Simulation summary

Task: estimate the SG4 result for CdCu2GeSSe2Te (Cm, monoclinic).
Answer: alloy formation enthalpy from the Fmm2 parent compounds Cu2CdGeS2Se2 and Cu2CdGeTe2Se2 -1.146 meV atom⁻¹